Simulation summary

crystal	space group	functional	remark	heat of formation [eV/atom]
BaSe2S	Cc	DFT (PBEsol)	-	-1.0
orthorhombic NbMo$_{2}$In$_{9}$	Fmmm, #69	rVV10	doubtful: it includes the strain energy of another functional's geometry	0.3